DFT-PBEsol gives the (10-10) surface of Ti3Nb3Bi2 (R32, no. 155) (6.5 Å thin film) a mean nearest-neighbour distance of 2.723 Å, a slab thickness between the outermost nuclei of 5.031 Å and a smallest interatomic separation of 2.600 Å.
DFT-PBE predicts that a two-dimensional structure of Cd2MgZnCl8 has a mean nearest-neighbour distance of 2.537 Å, a distance between the outermost atomic planes of 2.870 Å, a lattice parameter a of 7.503 Å, a unit-cell parameter b of 13.08 Å, a mean interatomic distance between zinc and its 6 nearest neighbouring atoms of 2.514 Å and a mean interatomic distance between magnesium and its 6 nearest neighbouring atoms of 2.545 Å.
DFT-PBEsol gives the (11-20) surface of SnGeSTe (R3m) (6.2 Å film) a mean nearest-neighbour distance of 2.565 Å, a slab thickness between the outermost nuclei of 4.253 Å and a smallest interatomic separation of 2.443 Å.
DFT-PBE predicts that the (110) surface of SnGeO4 (I4_1md, no. 109) (4.7 Å thin film) has a mean nearest-neighbour distance of 1.893 Å, a slab thickness between the outermost nuclei of 4.369 Å and a smallest interatomic separation of 1.837 Å.
DFT-PBEsol gives the (010) surface of CdZn3O4 (Cm) (6.6 Å film) a mean nearest-neighbour distance of 1.936 Å, a slab thickness between the outermost nuclei of 5.340 Å and a smallest interatomic separation of 1.863 Å.
DFT-PBEsol gives the (100) surface of ThMn2Ge2 (I4/mmm) (6.0 Å film) a mean nearest-neighbour distance of 2.501 Å, a slab thickness between the outermost nuclei of 4.045 Å and a smallest interatomic separation of 2.322 Å.
DFT-PBE predicts that the (110) surface of Ni2MnIn (Fm-3m, no. 225) (6.4 Å thin film) has a mean nearest-neighbour distance of 2.540 Å, a slab thickness between the outermost nuclei of 4.856 Å and a smallest interatomic separation of 2.471 Å.
r²SCAN+D3(BJ) gives a sheet of WMoS2Se2 (Cm) (2 layers) a mean nearest-neighbour distance of 2.445 Å, a distance between the outermost atomic planes of 9.775 Å and a mean spacing of neighbouring layers of 6.415 Å.